{"compound": "cubic perovskite strontium metasilicate", "method": "DFT-r2SCAN", "formation energy [eV per atom]": -2.99, "experiment": "SrSiO3 (C2/c): formation enthalpy = -1633.9 kJ/mol (298 K)"}